Simulation summary

HSE06 on r2SCAN+rVV10 geometries gives Mg-doped wurtzite GaN with 6.25% cation substitution and compensating N vacancies on 2.08% of N sites (stress-free, one quasi-random Ga45Mg3N47 cell, uniform polarization reversal through the layered hexagonal structure) (remark: not checked against measurements) a ferroelectric switching barrier of 424.8 meV per formula unit. HSE06 on r2SCAN geometries predicts that an O atom (neighbours Ga at 1.83 Å (which has 4 O), Ga at 1.87 Å (5 O), In at 2.16 Å (5 O); 3.25 Å from the defect) at an O vacancy (charge +1; the missing O was bonded to 1 Ga and 2 Zn; nearest metals Zn at 1.6 Å, Ga at 2.0 Å, Zn at 2.2 Å, Ga at 3.2 Å and In at 3.6 Å) in amorphous In-Ga-Zn-O (In:Ga:Zn = 1:4:1) (remark: not checked against measurements; a learned potential made the glass; this form is never the stable one in HSE06) has a ¹⁷O Fermi contact term of -25.6 MHz, a ¹⁷O hyperfine principal value (smallest in magnitude) of -15.6 MHz, an intermediate-magnitude principal value of the ¹⁷O hyperfine tensor of -16.1 MHz and a ¹⁷O hyperfine tensor eigenvalue of greatest magnitude of -45.2 MHz. LAK gives YAuGe in P63mc, No. 186 (r2SCAN structure) a specific Sharvin conductance, (0001) plane of 0.0312 ×10¹⁵ S/m², a specific Sharvin conductance, (10-10) plane of 0.0581 ×10¹⁵ S/m², a specific Sharvin conductance, (11-20) plane of 0.0585 ×10¹⁵ S/m² and a specific Sharvin conductance, (10-11) plane of 0.0536 ×10¹⁵ S/m². rev-vdW-DF2 predicts that one germanium atom incorporated on the iridium sublattice of IrSi at 3.5 Å below the silicon-terminated (011) face (axes b < a < c) (remark: this method missed its lab check on pure metals; a whole plane shifted sideways, so it may depend on the slab's size) has a substitutional formation energy E_form (Ge supplied by solid germanium, Ir removed to solid iridium) of 1.82 eV. LAK on r2SCAN geometries gives an O atom (neighbours Ga at 1.78 Å (which has 3 O), Ga at 1.90 Å (5 O), In at 2.35 Å (5 O); 3.76 Å from the defect) at an O vacancy holding one H (charge 0; as H on metal; the missing O was bonded to 1 In, 1 Ga and 1 Zn; nearest metals Zn at 1.9 Å, In at 2.2 Å, Ga at 2.9 Å, Zn at 3.3 Å and Zn at 3.7 Å) in amorphous In-Ga-Zn-O (In:Ga:Zn = 1:3:2) (remark: a learned potential made the glass; this form is never the stable one in HSE06) a spin-up minus spin-down s-electron count in the atomic PAW sphere of 0.002 electrons and an atomic p spin population (PAW sphere) of 0.054 electrons. r2SCAN + T-matrix and Boltzmann transport predicts that Ca on In's site in ZnInGaO4 in R3m (ordered model, charge -1, no free-carrier scattering, 1e20 defects/cm³) (remark: this method missed its lab check on dopants that give free carriers; the real, disordered material conducts heat much less well) has an average inverse relaxation time for phonon-defect scattering at 0.5 THz (mass term only) of 0.0064 ns⁻¹, an average inverse relaxation time for phonon-defect scattering at 1 THz (mass term only) of 0.093 ns⁻¹, an average inverse relaxation time for phonon-defect scattering at 1.5 THz (mass term only) of 0.48 ns⁻¹, an average inverse relaxation time for phonon-defect scattering at 2 THz (mass term only) of 1.1 ns⁻¹, an average inverse relaxation time for phonon-defect scattering at 3 THz (mass term only) of 11 ns⁻¹ and an average inverse relaxation time for phonon-defect scattering at 4 THz (mass term only) of 19 ns⁻¹. binary-encounter-Bethe (BEB) theory on Hartree-Fock orbitals with an ωB97M-V threshold gives gaseous ScOCl (name: chlorooxoscandium) (remark: not checked against measurements; Hartree-Fock's electronic state may differ from DFT's) a peak electron-impact total ionization cross section (TICS) of 8.55 Å² and an energy of the electron-impact ionisation cross-section maximum of 76 eV. PBEsol ΔSCF on r2SCAN+rVV10 geometries gives a Nb atom (in Cl4Nb; bonded to 4 Cl, and to 3 Rh of the surface) of reacted NbCl5 (split into Cl4Nb (on Rh) and Cl (on Rh)) on bare Rh(111) surface (coverage 1.01 per nm²) (remark: its lab check passed, but had no case like this; its calibration, in a metal, may not carry over; other products may be lower; less sure for a transition metal in a compound) a BE(Nb 3d5/2) relative to the Fermi edge with single-line experimental calibration of 204.44 eV. HSE06 + Boltzmann transport with a constant relaxation time predicts that beta-MgPd3 in Pm-3m (r2SCAN structure) (remark: the same calculation in r2SCAN missed its lab check on Hall coefficients for a constant mean free path) has an initial slope dρ_H/dB of the ordinary Hall resistivity at 295 K (negative if electron-like) of -1.59 ×10⁻¹⁰ m³/C. rev-vdW-DF2 predicts that the band of the antisymmetric Si-H stretch of SiH2 bonded to Cl and Ge (one mode per cell) at the reacting site after the step SiH2Cl2(g) → SiH2Cl* + Cl* (at two bonded surface atoms (bare Ge and bare Ge)) on otherwise hydrogen-covered silicon (110) face (1.3 nm² cell) (remark: the product may have lower forms) has a harmonic vibrational wavenumber ν̃ of 2174 cm⁻¹. rev-vdW-DF2 predicts that a substitutional Si atom in the top layer of Pd(100) has a Si z-coordinate relative to the top atoms of the clean slab (positive towards vacuum) of -0.36 Å, a Si offset from the lattice site of 0.36 Å, a r(Si–nearest Pd) of 2.49 Å, a QTAIM charge of Si of 0.87 e and a maximum atomic displacement d_max in the host of 0.33 Å. r2SCAN+rVV10 with HSE06 band edges predicts that C on the Ga site in zinc-blende GaSb in F-43m, No. 216 (remark: a lower state may be missing; this method missed its lab check) has an upper limit of the stable charge-state range of 1 e. CCSD(T)//ωB97X-D3(BJ) predicts that the gas-phase dissociative electron attachment e⁻ + NEt2 → CH3CH2NCH2 + CH3⁻ (parent molecule: diethylaminyl radical) (remark: not checked against measurements) has a 0 K thermochemical limit for the reaction of 0.89 eV. rev-vdW-DF2 gives Ir(CO)2 on Al/Ir-terminated IrAl(110) a shortest interfacial Ir–Al bond, adsorbate Ir to surface Al of 2.44 Å, a shortest Ir-Ir bond length at the adsorbate/surface interface of 2.81 Å, a length of the Ir–C bond in the adsorbed state of 1.89 Å and a length of the C–O bond in the adsorbed state of 1.16 Å. ωB97M-V//ωB97X-D3(BJ) gives gaseous C4H2 (name: butadiyne) (remark: the ion is at best metastable) an adiabatic electron affinity (AEA) of -0.35 eV. r2SCAN+rVV10 predicts that Hf(MeCp)2Me(OMe) adsorbed on 4H-SiC(0001), with one OH on each top Si atom (coverage 0.56 per nm², intact) (remark: not checked against measurements; an idealized termination) has an adsorption energy, negative when adsorption is favourable of -0.76 eV. HISS + transition-state theory with a kT/h prefactor gives an N dangling bond (backed by three Ga) near the interface of SiO2 on the polar faces of GaN (0.9 Å into the GaN from interface 2, the N face, (000-1), of GaN against SiO2, total charge +1, reaction: N-H + H on an anion → bare N + H2) (remark: one path at one site in one model; more than one step, with one saddle converged; the reactants have a lower arrangement; a lower spin state wasn't relaxed; not checked against measurements) a log10 of the ZPE-corrected forward rate constant in s⁻¹ at 125 °C of -58.1 and a log10 of the ZPE-corrected forward rate constant in s⁻¹ at 400 °C of -28.8. HSE06 (partly with r2SCAN force constants) + T-matrix and Boltzmann transport predicts that As on the Al site in α-Al2O3 (neutral, 1e20 defects/cm³, averaged over directions) (remark: the same calculation in r2SCAN missed its lab check) has a phonon thermal conductivity at room temperature with the defect's mass mismatch but unchanged force constants of 32.1 W/m-K and a κL (300 K, defect IFC perturbation only) of 31.5 W/m-K. r2SCAN + spin-orbit coupling + Boltzmann transport with a constant mean free path predicts that LaNi2Si2 in I4/mmm, No. 139 (r2SCAN structure) (remark: not checked against measurements) has a Δρ⊥/ρ0 (orbital, averaged over three axes, Bλ = 100 T·nm) of 0.88 %, a Δρ⊥/ρ0 (orbital, averaged over three axes, Bλ = 1000 T·nm) of 19 %, an orbital LMR at B × MFP = 100 T nm (mean of three axes) of 0.31 % and an orbital LMR at B × MFP = 1000 T nm (mean of three axes) of 6.6 %. DFT (r2SCAN) predicts that Cl on O's site in amorphous In-Zn oxide (In:Zn = 1:2) (charge +1, as a chloride ion, with Cl bonded to Zn at 2.28 Å, Zn at 2.37 Å, In at 2.93 Å) (remark: a learned potential made the glass) has a highest harmonic LVM wavenumber of the defect in a rigid host of 266 cm⁻¹ and a Bader charge on that Cl atom of -0.68 e. rev-vdW-DF2 predicts that the reaction SiCl3* → SiCl2* + Cl* on Co(0001) has a TS Cl···Si distance (bond cleavage) of 2.36 Å, a rigid-slab imaginary frequency at the first-order saddle point, given as a positive number of 62 cm⁻¹, a net QTAIM charge on the adsorbate in the transition state of -0.32 e and a zero-point energy contribution to the forward activation barrier of -0.01 eV. rev-vdW-DF2 predicts that metal–ligand bond scission in the adsorbed Ru(acac)3 precursor giving surface-bound Ru(acac)2 and acac species on Ru(0001) (acac: acetylacetonate) (remark: this method missed its lab check; DFT didn't follow the whole path) has a transition-state energy relative to the gas-phase reactant of -2.89 eV. transition-state theory on ωB97M-V//r2SCAN+rVV10 gives the reaction O-H* + Ru(dmbd)(CO)3 → O-Ru(CO)3(dmbd·H)* (Ru(dmbd)(CO)3 = tricarbonyl(2,3-dimethylbutadiene)ruthenium) at a full inhibitor layer of (dimethylamino)trimethylsilane (bound by SiMe3(NMe2) + H* → SiC3H9* + C2H7N; 2.8 per nm²), less one molecule per cell, on a-SiO2 (4.1 OH/nm²) (1.45 nm² cell, gas at 10 Pa) (remark: not checked against measurements; one patch of a glass that a learned potential made; the product can fall back, so it assumes a further step that takes 1 s; the slab has a lower form; with estimated vibrations) a log10 of the net rate per site in s⁻¹ at 150 °C, ignoring competing reactions of -23.3, a log10 of the net rate per site in s⁻¹ at 250 °C, ignoring competing reactions of -21.1 and a log10 of the net rate per site in s⁻¹ at 350 °C, ignoring competing reactions of -20.3. HISS gives the O-site N dopant in amorphous InGaZnO (In/Ga/Zn = 3/1/2) (at an O site originally bonded to In at 2.07 Å, In at 2.13 Å, In at 2.15 Å) (remark: a learned potential made the glass; not checked against measurements, and a related check on crystals missed; one site in one model) an energy of reaction of ½N2 with the oxygen vacancy of charge 0 to give a filled site of charge -1 (Fermi level at the bottom of the conduction band, negative if energetically favourable) of 1.02 eV and an energy of reaction of ½N2 with the oxygen vacancy of charge +2 to give a filled site of charge -1 (Fermi level at the bottom of the conduction band, negative if energetically favourable) of 1.64 eV.